Crystal; Space group; System; Theory; Remark; Result
BaMnRhAsP; C2221, No. 20; -; PBEsol; -; "density 6.895 g/cm³; mean distance to the nearest neighbour 2.496 Å; lattice constant a 5.636 Å; lattice constant b 12.18 Å; lattice constant c 5.628 Å; mean distance from P to its 4 nearest neighbours 2.261 Å"
ordered HfPtS1.5Se2.5; P3m1, No. 156; Ta-on-Hf substitution (site 2 of 2), 1 of 8 replaced; rVV10; -; substitution energy 1.98 eV
Al3C; R-3m, No. 166; Ge-on-Al substitution (12-fold site), 1 of 21 replaced; AM05; doubtful: it includes the strain energy of another functional's geometry; substitution energy -0.18 eV
Ti4InBiN2; P-6m2, No. 187; P-on-N substitution, 1 of 8 replaced; r2SCAN; -; substitution energy 1.85 eV
Hf2V3Fe; R-3m, No. 166; neutral Hf antisite on the Fe site, 24-atom supercell, referenced to the pure elements; SCAN; doubtful: it includes the strain energy of another functional's geometry; formation energy 1.66 eV
Pd3S; Cmcm, No. 63; Cd-on-Pd substitution (10-fold site), 1 of 24 replaced; optB88-vdW; doubtful: it includes the strain energy of another functional's geometry; substitution energy 0.11 eV
Fe2Nb2O7; C2/m, No. 12; (010) slab, film 8.1 angstroms in thickness; HSE06; -; largest spin moment on one atom 3.646 μB
TiNbCo6; Fm-3m, No. 225; neutral H interstitial, cell size N_atoms = 32; LDA; -; density of states within about 0.4 eV of the Fermi level 1.234 states/eV per atom